Calculated properties

r2SCAN run on W2Ru5Ni (#38), (001) biaxial strain, ε = +2% finished: volume = 14 Å³ per atom